Computed values

PBEsol ΔSCF on r2SCAN+rVV10 geometries predicts that a Sn atom (in ClHOSn; bonded to O and Cl, and to 2 O of the surface) of the adsorbed product of the step O-SnCl3* + H2O → O-SnCl2(OH)* + HCl (earlier: SnCl4 binds at O-H and loses Cl as HCl) on hydroxylated (0001) surface of wurtzite ZnO with 5.6 bridging OH groups per nm² (adsorbed at a surface density of 0.92 × 10¹⁴ per cm²) (remark: its lab check passed, but had no case like this; the slab has an unscreened polarization field; the slab's own field lowers the top's lines by roughly 0.2 eV against the substrate's; its calibration, in a metal, may not carry over; the product may have lower forms; less sure, as electrons probably drifted into a level that the hole pulls down) has a Sn 3d5/2 binding energy (referenced to the vacuum level of the adsorbate-free surface, calibrated to one measured line) of 489.80 eV.